Simulation summary

With PBEsol on HSE06 geometries, we obtain for As on Ge's site next to As on Ge's site in rutile GeO2 (space group P42/mnm) (charge +1, spin 1/2, about C2v symmetry, nucleus: Ge with 6 O at 1.86 to 1.91 Å, 3.44 Å from the atom with the most spin, mean of 2 alike) (remark: this charge is never the stable one) a nuclear quadrupole coupling constant C_Q of ⁷³Ge of 15.8 MHz and a local spin population from Voronoi analysis of 0.007 electrons.